DFT results

When P6_3/mmc Ho(10-11) grown on P6_3/m Si3N4(10-10) is calculated with r2SCAN+rVV10, the smallest cross-interface atomic separation is 2.24 Å and the interfacial dipole is -1.49 eV.
When the Al0.125Ga0.875N/GaN heterojunction (substrate: GaN(10−10)) is calculated with HSE06+SOC, the conduction band step from the first layer to the second layer is -0.124 eV, the theoretical Eg(first layer) is 3.42 eV and the theoretical Eg(second layer) is 3.22 eV.
We ran HSE06+SOC on In0.25Ga0.75As0.6875Sb0.3125/GaAs0.5Sb0.5 on InP(001) and found that its conduction band step from the first layer to the second layer is 0.245 eV, its valence band step from the second layer to the first layer is -0.0535 eV, its theoretical Eg(first layer) is 0.550 eV and its theoretical Eg(second layer) is 0.741 eV.
When the (103) surface of Zr3Re3OsBe2 (P4322) is calculated with r2SCAN, the surface formation energy is 2.72 J/m2.
When the NaSbO3/PbTiO3 heterojunction (substrate: LSAT(001)) is calculated with a dielectric-dependent hybrid+SOC (remark: this method failed a lab check: barrier for electrons), the conduction band step from the first layer to the second layer is 0.875 eV.
When TiN(001) on a rock salt-structured MgO(001) substrate is calculated with r2SCAN+rVV10 (remark: this method failed a lab check: a work of adhesion's change between two substrates), the W_sep is 0.550 J/m2, the work of adhesion Wad (at most 2γ_metal) is 0.547 J/m2 and the Young's contact angle is 134 °.
We ran r2SCAN+rVV10 on P6_3/mmc WB2(0001) grown on F-43m ZnS(110) (remark: this method failed a lab check: work of separation) and found that its W_sep is 2.73 J/m2.
We ran r2SCAN+rVV10 on Pm-3m NbIr3(110) grown on F-43m BAs(110) and found that its smallest cross-interface atomic separation is 2.03 Å and its interfacial dipole is -0.342 eV.
When Fm-3m NaCl(100) grown on F-43m GaP(100) is calculated with r2SCAN+rVV10, the W_sep is 0.452 J/m2, the smallest cross-interface atomic separation is 2.94 Å and the interfacial dipole is -1.10 eV.
When the LaScO3/CaSnO3 heterojunction (substrate: NdScO3(001)) is calculated with a dielectric-dependent hybrid+SOC (remark: this method failed a lab check: barrier for electrons), the conduction band step from the first layer to the second layer is -2.27 eV.
We ran r2SCAN+rVV10 with HSE06 band edges on Fd-3m La2Sn2O7(100) on a Pm-3m SrTiO3(100) substrate and found that its valence band step from the substrate to the film is -0.559 eV and its conduction band step from the substrate to the film is 0.547 eV.
We ran r2SCAN+rVV10 on Cm ScAl3N4(010) [wurtzite (11-20)] on 4H SiC(11-20) and found that its W_sep is 4.33 J/m2, its smallest cross-interface atomic separation is 1.77 Å and its interfacial dipole is -2.49 eV.